DFT results

Experimentally, the (110) surface of GaP (F-43m) has a surface energy of 1.9 J/m² (zinc-blende, (110) face). When the (110) surface of zinc-blende GaP [F-43m] (3.9 Å film) is calculated with PBEsol, the surface energy is 0.7 J/m2.
We ran PET-OMat-S (machine-learned potential) on an epsilon-CoSi(001) slab (11.0 Å film) and found that its surface energy is 1.9 J/m2.
When a HfTiN2(10-10) slab [No. 164] (5.3 Å film) is calculated with PBEsol, the surface energy is 1.8 J/m2.
When a ScInN2(11-20) slab [No. 166] (6.5 Å film) is calculated with PBEsol, the surface energy is 2.1 J/m2.
We ran PBE on a GaBNP(11-20) slab [No. 160] (9.6 Å film) and found that its surface energy is 1.2 J/m2.
We ran PBE on an YCuOTe(11-20) slab [No. 156] (4.0 Å film) and found that its surface energy is 0.2 J/m2.
As measured, TiO2 (rutile, P42/mnm) has a mean surface energy of 2.2 J/m² (surface enthalpy). We ran SevenNet-0 (machine-learned potential) on the (001) surface of rutile TiO2 [P42/mnm] (4.5 Å film) and found that its surface energy is 1.8 J/m2.
When a BeGeAs2(11-20) slab [No. 160] (7.7 Å film) is calculated with PET-MAD-S 1.6 (machine-learned potential), the surface energy is 0.9 J/m2.
When a MoP4(001) slab [No. 15] (10.8 Å film) is calculated with PBEsol, the surface energy is 1.2 J/m2.
When a Ga2AlP2As(11-20) slab [No. 156] (7.8 Å film) is calculated with PET-OMAD-S (machine-learned potential), the surface energy is 0.8 J/m2.
As measured, Fe (δ, Im-3m) has a mean surface energy of 2.08 J/m² (at the melting point). When an alpha-Fe(111) slab (4.9 Å film) is calculated with PBE (remark: doubtful: it includes the strain energy of another functional's geometry), the surface energy is 2.8 J/m2.
When the (10-10) surface of TlIn [R-3m] (6.0 Å film) is calculated with PET-MAD-S 1.6 (machine-learned potential), the surface energy is 0.3 J/m2.